{"formula": "α-quartz SiO2(10-10) (7.6 vicinal silanols nm⁻²)", "case": "band of the O-H stretch of hydrogen-bonded OH bonded to Si (the higher in wavenumber of 2 such; one mode per cell) at the reacting site after the step O-H* + HfCl4 → O-HfCl3* + HCl, 1.3 nm² per periodic cell", "xc": "rev-vdW-DF2", "remark": "not checked against measurements; the product may have lower forms", "per-cell infrared absorption intensity for light polarized normal to the surface [km/mol]": 0.6}
{"formula": "solid Pd(C11H21N2)2 (C11H21N2 has SMILES CC(=CC(C)=NC(C)C)[N-]C(C)C)", "case": "molecular solid crystallizing in P-1, primitive cell containing 2 formula units", "xc": "r2SCAN-D4//rev-vdW-DF2", "remark": "the same calculation in rev-vdW-DF2 missed its lab check on differences between like compounds", "static sublimation energy without vibrational contributions [kJ mol⁻¹]": 124.8, "subl. enthalpy (298 K, ΔE_static − 2RT approximation) [kJ mol⁻¹]": 119.8, "D4 dispersion contribution to the static sublimation energy [kJ mol⁻¹]": 90.6}
{"formula": "Pt(acac)2/CH3CH(CH3)OH thermal ALD process for Pt on Pt(111)", "case": "doses: 10 Pa for 2 s then 100 Pa for 10 s, with 5 s purges, acac: acetylacetonate", "xc": "a mean-field microkinetic model on rev-vdW-DF2 (worse than guessing on published processes)", "remark": "this model missed its lab check; the model has no sink for the precursor's carbon, so any that stays limits growth; no growth of Pt, with solid C favoured; that may be false, as this functional puts deposition too far uphill", "net growth per cycle (GPC) of Pt at 100 °C [atoms/nm²]": 0.00, "net growth per cycle (GPC) of Pt at 200 °C [atoms/nm²]": 0.00, "net growth per cycle (GPC) of Pt at 300 °C [atoms/nm²]": 0.00, "net growth per cycle (GPC) of Pt at 400 °C [atoms/nm²]": 0.00}
{"formula": "amorphous In-Ga oxide (In:Ga = 1:5)", "case": "O atom (bonded to 2 In and 2 Ga at 1.91 to 2.36 Å), defect-free, quenched sample 4", "xc": "HSE06 on r2SCAN geometries", "remark": "such values missed their lab check; a learned potential made the glass; the sign means little, as η is near 1", "¹⁷O quadrupolar coupling constant C_Q [MHz]": -1.65}
{"formula": "indium zinc oxide (amorphous, 5 In per 1 Zn)", "case": "O atom (bonded to 3 In and 1 Zn; 2.81 Å from the defect) (the lower in coupling of 2 such) at an O vacancy with one H 4.1 Å away (charge +1; as H on metal; the missing O was bonded to 4 In; the metals nearest to the vacant site are In at 2.2 Å, In at 2.3 Å, In at 2.5 Å, In at 2.7 Å and Zn at 2.9 Å)", "xc": "HSE06 on r2SCAN geometries", "remark": "such values missed their lab check; a learned potential made the glass; the sign means little, as η is near 1", "¹⁷O quadrupolar coupling constant C_Q [MHz]": 2.53}
{"formula": "m-HfO2(-111) fluorinated to 18.3 F per nm²", "case": "ligand transfer F* + Ga(CH3)3 → CH3* + GaF(CH3)2, which hands CH3 to a top Hf atom (originally bonded to 5 F and 3 O), 1.31 nm² slab cell", "xc": "r2SCAN+rVV10", "remark": "not checked against measurements; the starting site has a lower form; the surface is metastable, as it has a lower form", "energy of the lowest-energy bound state located relative to the separated reactants [eV]": -0.99, "ΔE_reaction, most strongly bound state found to noninteracting products [eV]": 1.99}
{"formula": "perovskite BaTiO3 with 4 Bi for Ba and 4 Sc for Ti in 8 formula units", "case": "one quasi-random cell, stress-free, space group Cc, pseudocubic axes a ≤ b ≤ c", "xc": "r2SCAN+rVV10", "remark": "this method missed its lab check; the cell is polar, so this may be a frozen ferroelectric's response", "soft-mode frequency ωs in the a direction [1/cm]": 54, "soft-mode wavenumber along b [1/cm]": 54, "soft-mode frequency along the c axis [1/cm]": 54, "fraction of the a-axis ionic permittivity due to the soft mode": 0.11, "ratio of the soft-mode dielectric strength to the ionic permittivity along b": 0.11, "fractional soft-mode contribution to ε_ion along c": 0.13}
{"formula": "tetragonal rutile SnO2", "case": "Rh substitutional on Sn, charge +1, spin 1, about D2h symmetry, nucleus: Sn with 6 O at 2.05 to 2.14 Å, 3.72 Å from the atom with the most spin, mean of 4 alike", "xc": "HSE06", "remark": "the isotropic part lacks core polarization", "tin-119 hyperfine tensor eigenvalue with the smallest absolute value [MHz]": 24.5, "¹¹⁹Sn HFC tensor principal value (second largest in magnitude) [MHz]": 26.9, "tin-119 hyperfine tensor eigenvalue with the largest absolute value [MHz]": 27.3}
{"formula": "bare rutile GeO2(110)", "case": "ordered monolayer of the phosphonic acid C6H7O3P (R-PO(OH)2 → RPO3H* + H*, R = phenyl, H* on a surface anion), 3.74 molecules per nm², 2 per cell", "xc": "rev-vdW-DF2", "remark": "sensitive to the slab's thickness; a proton has passed between the heads, so the equation gives their average form", "average number of molecule–surface bonds [per molecule]": 1.5, "mean bond length between adsorbate O and surface Ge [angstrom]": 1.95}
{"formula": "cubic Y2O3", "sg": "Ia-3", "case": "Ge–O defect pair (Ge_{Y}–O_{i}), charge +2, spin 1/2, on the Y site with 6 O at a mean 2.28 Å, about C1 symmetry, nucleus: O with 1 O at 1.44 Å, 1 Ge at 1.92 Å and 2 Y at 2.54 to 2.68 Å, part of the defect, 2.58 Å from the atom with the most spin", "xc": "HSE06", "¹⁷O hyperfine coupling (Axx + Ayy + Azz)/3 [MHz]": -15.8, "anisotropic part b of the ¹⁷O hyperfine interaction (A∥ = a_iso + 2b) [MHz]": -12.7, "electric quadrupole interaction constant eQV_zz/h of O-17 [MHz]": -16.7, "asymmetry of the EFG tensor": 0.28, "spin-up minus spin-down electron count in the atom's Voronoi cell [electrons]": 0.065, "s-projected spin magnetization within the atom's PAW sphere [electrons]": 0.002}
{"formula": "amorphous InGaZnO_x (In/Ga/Zn molar ratio 4/1/1)", "case": "In atom (bonded to 6 O; to 4 O without the defect; 3.11 Å from the defect) at interstitial H (charge -1; as a hydroxyl; nearest metals In at 2.6 Å, In at 2.6 Å, In at 2.7 Å, Ga at 3.1 Å and In at 3.1 Å)", "xc": "r2SCAN", "remark": "such values missed their lab check, which had only other elements; a learned potential made the glass; metals trap two of the electrons, and in HSE06 such forms are almost never as stable as charge +1; includes a lasting rearrangement of the glass", "C_Q(¹¹⁵In) [MHz]": -259, "asymmetry ηQ of the quadrupole coupling tensor": 0.42}
{"formula": "amorphous InGaZnO_x (In/Ga/Zn molar ratio 1/4/1)", "case": "Ga atom (bonded to 4 O; 3.03 Å from the defect) at an O vacancy holding one H (charge +1; as H on metal; the missing O was bonded to 1 In and 2 Ga; nearest metals Ga at 2.0 Å, In at 2.1 Å, Ga at 2.2 Å, Ga at 3.1 Å and In at 3.6 Å)", "xc": "HSE06 on r2SCAN geometries", "remark": "such values missed their lab check; a learned potential made the glass; the sign means little, as η is near 1", "⁷¹Ga quadrupole coupling constant (C_Q) [MHz]": -14.7}
{"formula": "gallium zinc oxide (amorphous, 1 Ga per 1 Zn)", "case": "H atom (neighbours Ga at 1.60 Å (which has 3 O), Zn at 1.73 Å (3 O); nearest O at 2.68 and 2.75 Å) at an O vacancy holding one H (charge +1; as H on metal; the missing O was bonded to 2 Ga and 1 Zn; nearest metals Ga at 1.6 Å, Ga at 2.0 Å, Zn at 2.5 Å, Zn at 3.1 Å and Zn at 3.3 Å)", "xc": "r2SCAN", "remark": "such values missed their lab check, which had only other elements; a learned potential made the glass", "²H quadrupole coupling constant C_Q [MHz]": 0.079, "asymmetry ηQ of the quadrupole coupling tensor": 0.33}
{"formula": "wurtzite ZnO", "sg": "P63mc", "case": "N on O's site next to S on O's site, charge +2, spin 1/2, about C1 symmetry, nucleus: Zn with 3 O at 1.91 to 1.95 Å and 1 S at 2.38 Å, 3.3 Å from the atom with the most spin", "xc": "r2SCAN on HSE06 geometries", "eQV_zz/h (⁶⁷Zn) [MHz]": 34.9, "spin-up minus spin-down electron count in the atom's Voronoi cell [electrons]": 0.026}
{"formula": "gallium zinc oxide (amorphous, 2 Ga per 1 Zn)", "case": "Zn atom (bonded to 4 O; 3.41 Å from the defect) at an O vacancy holding one H (charge -1; as H on metal; the missing O was bonded to 2 Ga and 2 Zn; nearest metals Ga at 1.6 Å, Ga at 2.1 Å, Zn at 2.4 Å, Zn at 3.3 Å and Zn at 3.4 Å)", "xc": "r2SCAN", "remark": "not checked against measurements; a learned potential made the glass; metals trap two of the electrons; includes a lasting rearrangement of the glass; without the cell's charged background, about 0.2 eV higher per unit of positive charge; with the core hole its sign may differ", "Zn 1s binding energy shift in the initial-state approximation, relative to the Zn mean in the pristine film [eV]": -0.10, "change in the atom's initial-state Zn 1s binding energy on introducing the defect [eV]": -0.13}
{"formula": "h-BN", "case": "B–vacancy defect pair (B_{N}–v_{N}), at the measured lattice, charge 0, spin 1/2, about Cs symmetry, nucleus: N with 3 B at 1.44 to 1.45 Å, 3.59 Å from the atom with the most spin, mean of 2 alike", "xc": "PBEsol on HSE06 geometries", "a_iso(¹⁴N) [MHz]": 2.21, "nitrogen-14 anisotropic hyperfine parameter (A∥ − a)/2 [MHz]": 0.78, "¹⁴N nuclear quadrupole coupling constant [MHz]": 0.15, "spin-up minus spin-down electron count in the atom's Voronoi cell [electrons]": 0.017}
{"formula": "Ru(MeCp)2 adsorbed on Ru(0001) precovered with 7.5 NH per nm²", "case": "slab cell with a surface area of 1.59 nm²", "xc": "optB88-vdW//rev-vdW-DF2", "remark": "the same calculation in rev-vdW-DF2 missed its lab check on clean surfaces; the layer has a lower arrangement that the search missed; it binds differently on the clean surface", "change in E_ads with respect to the pristine surface (positive = less strongly bound) [eV]": 0.13}
{"formula": "6-fold site of α-AlF3(01-12)", "case": "reaction Al(Me2amd)* + 2 F* → Al vacancy + AlF2(Me2amd)(g) (Me2amd = N,N'-dimethylacetamidinate) at a top Al atom (originally bonded to 6 F), 1.92 nm² slab cell", "xc": "HSE06-D3(BJ)//r2SCAN+rVV10", "remark": "not checked against measurements", "E_des of the etch product [eV]": 5.74}
{"formula": "the reaction CH3* → CH2* + H* on Ni-terminated δ-Ni2Si(100) (axes b < a < c) precovered with 7.6 CH3 per nm²", "case": "1.05 nm² cell", "xc": "r2SCAN+rVV10//rev-vdW-DF2", "remark": "the same calculation in rev-vdW-DF2 missed its lab check on clean surfaces' barriers; the layer rearranges into a higher form than its reference, and a lower one may exist; the search may have missed a lower arrangement of the layer", "reaction barrier measured from the adsorbed reactant [eV]": 0.62, "activation barrier for the back reaction starting from separately adsorbed products [eV]": 0.36, "ΔETS relative to the clean surface (gas-phase reference for both) [eV]": 1.16}
{"formula": "amorphous-phase Ga2O3", "case": "Ga atom (bonded to 6 O; 3.46 Å from the defect) at an O vacancy holding one H (charge -1; as H on metal; the missing O was bonded to 3 Ga; nearest metals Ga at 1.5 Å, Ga at 1.7 Å, Ga at 2.0 Å, Ga at 3.1 Å and Ga at 3.3 Å)", "xc": "HSE06 on r2SCAN geometries", "remark": "such values missed their lab check; a learned potential made the glass; metals trap two of the electrons", "⁷¹Ga quadrupole coupling constant (C_Q) [MHz]": -13.3}
{"formula": "Nb4N3", "sg": "I4/mmm", "case": "Ge migration by the interstitial mechanism", "xc": "optB86b-vdW on r2SCAN geometries", "remark": "not checked against measurements; a lower path may be missing", "migration barrier within the (001) plane [eV]": 4.00, "upper bound on the 3D migration barrier [eV]": 6.06, "dissolution energy of Ge at the rate-limiting saddle point (reference: bulk germanium) [eV]": 7.40}
{"formula": "tetragonal P4mm PbTiO3 (001) grown on a SrO-terminated SrRuO3(001) bottom electrode and capped with a Pt(001) top electrode, in short circuit", "case": "thickness 17 cation planes, TiO2 ending, SrRuO3 (cubic perovskite) and Pt (fcc) strained to fit the film, abrupt monodomain, downward polarization, plane 1 at the top interface", "xc": "r2SCAN+rVV10", "remark": "not checked against measurements", "PDOS of cation plane 7 at the Fermi level [per eV per cation]": 1.6e-05, "PDOS of cation plane 8 at the Fermi level [per eV per cation]": 4.1e-05, "PDOS of cation plane 9 at the Fermi level [per eV per cation]": 0.00080, "PDOS of cation plane 10 at the Fermi level [per eV per cation]": 0.00036, "PDOS of cation plane 11 at the Fermi level [per eV per cation]": 0.030, "PDOS of cation plane 12 at the Fermi level [per eV per cation]": 0.0018}
{"formula": "surface step Mo(CH2CHCH2)4* + H* → Mo(CH2CHCH2)3* + CH3CHCH2* on an Mo(110) slab carrying 11.4 preadsorbed H atoms per nm²", "case": "slab cell with a surface area of 1.75 nm²", "xc": "harmonic transition-state theory on rev-vdW-DF2", "remark": "this method missed its lab check on clean surfaces' barriers; the barrier may be too high, as the path starts above the reactants' lowest state; an earlier saddle may be higher; may be too fast, as any rise to the separated fragments isn't counted", "log10 of the forward rate constant in site⁻¹ s⁻¹ at 200 °C and unit coverages": -10.8, "log10 of the forward rate constant in site⁻¹ s⁻¹ at 300 °C and unit coverages": -6.5, "log10 of the forward rate constant in site⁻¹ s⁻¹ at 400 °C and unit coverages": -3.5}
{"formula": "Si(100)-(2×1), with one OH and one H on each dimer, and every OH on the same side of the row", "case": "band of the symmetric Mo-O stretch of O bonded to Mo and Si (mixed with the Si-O stretch of O bonded to Mo and Si; one mode per cell) at the reacting site after the step O-H* + O-MoO2Cl* → (O)2MoO2* + HCl (earlier: MoO2Cl2 binds at O-H and loses Cl as HCl), 1.2 nm² cell", "xc": "r2SCAN+rVV10", "remark": "the product may have lower forms", "vibrational frequency in the harmonic approximation [1/cm]": 600, "harmonic frequency ω of the deuterated analog (D for H) [1/cm]": 600}
{"formula": "the reactant complex of the gas-phase protolysis SiCl(CH3)2(N(CH3)2) + HCl → SiCl2(CH3)(N(CH3)2) + CH4", "case": "singlet", "xc": "PW6B95-D3(BJ)//ωB97X-D3(BJ)", "remark": "not checked against measurements", "ΔH_298 with respect to the isolated reactants [kJ mol⁻¹]": -32.8}
{"formula": "Ge(110), with one H on each top Ge atom", "case": "etch step (*Ge)(*GeH)2GeH + NH3(g) → (*GeH)2GeH(NH2) + *GeH (NH3 breaking the Ge-Ge back bond), 1.36 nm² cell", "xc": "HSE06-D3(BJ)//r2SCAN+rVV10", "remark": "r2SCAN+rVV10 missed its lab check on barriers", "activation energy Ea with respect to the adsorbed reactant state [eV]": 1.48, "ETS (relative to separated reactants) [eV]": 1.32, "reverse barrier [eV]": 0.38, "overall Ea (max. rise from any state to a later state) [eV]": 1.48}
{"formula": "BPSG dielectric containing three boron and two phosphorus atoms per 14 silicon atoms (represented by Si28B6P4O75)", "case": "reaction B-O + HBr → B-Br + H-O of one molecule with one B-O bond, one site selected for a low-lying product, d(B–O) = 1.35 Å, ∠B–O–Si = 134°, attacked B with 3 O neighbors, leaving O with 1 B and 1 Si", "xc": "r2SCAN+rVV10", "remark": "the glass is a bond-switching model; the attacked bond doesn't fully break", "ZPE of the transition state minus that of the free gas and the empty glass [eV]": 0.11, "ΔE_ZPE for the reaction (starting from the free gas and the empty glass) [eV]": 0.08}
{"formula": "interphase-boundary diffusion of Co along coincidence-matched Ru(0001)/N-terminated TiN(111)", "case": "16:13 surface unit cells, twist angle 13.9°, in-plane strain in TiN of 0.3% and 0.3%", "xc": "PBEsol", "remark": "the same calculation in r2SCAN missed its lab check; an idealized interface", "Ea along [2-1-10], with any defect formation energy included [eV]": 3.29, "Ea along [01-10], with any defect formation energy included [eV]": 3.29, "activation energy in the easiest direction minus the bulk value [eV]": -1.90, "effective boundary activation energy with segregation, Qgb + E_seg, minus the bulk activation energy (lowest-Q direction) [eV]": -2.12}
{"formula": "amorphous In-Ga-Zn oxide (In:Ga:Zn = 10:1:1)", "case": "Zn atom (bonded to 4 O at 1.90 to 2.03 Å), defect-free, quenched sample 7", "xc": "HSE06 on r2SCAN geometries", "remark": "such values missed their lab check; a learned potential made the glass", "⁶⁷Zn quadrupolar coupling constant C_Q [MHz]": 14.2}
{"formula": "amorphous InGaZnO_x (In/Ga/Zn molar ratio 5/1/6)", "case": "O atom (bonded to 2 In and 1 Ga; 2.47 Å from the defect) at an O vacancy with one H 2.5 Å away (charge -1; as H on metal; the missing O was bonded to 3 In; the metals nearest to the vacant site are In at 1.9 Å, In at 2.2 Å, In at 2.4 Å, In at 2.5 Å and Ga at 3.6 Å)", "xc": "HSE06 on r2SCAN geometries", "remark": "such values missed their lab check; a learned potential made the glass; it may ionize in a larger cell; metals trap two of the electrons, and in HSE06 such forms are almost never as stable as charge +1; includes a lasting rearrangement of the glass", "¹⁷O quadrupolar coupling constant C_Q [MHz]": 5.41}
{"formula": "zinc-blende InP", "sg": "F-43m", "case": "Cu substitutional on In, charge -2, atom: In with 4 P at 2.53 to 2.59 Å, 4.1 Å from the defect", "xc": "PBEsol ΔSCF on r2SCAN geometries", "remark": "such values missed their lab check, which had only other elements; one k-point can split like atoms by about 0.3 eV", "In 3d core-level shift relative to the perfect crystal [eV]": -0.55}
{"formula": "bare amorphous Al2O3 surface", "case": "ligand transfer O* + MoF6 → O-MoF5* + F*, which hands F to a top Al atom (originally bonded to 3 O), 1.11 nm² slab cell", "xc": "r2SCAN+rVV10", "remark": "one patch of a glass that a learned potential made", "bond distance of the new F–Al bond in the final state [angstrom]": 1.65, "bond distance of the new Mo–O bond in the final state [angstrom]": 1.80}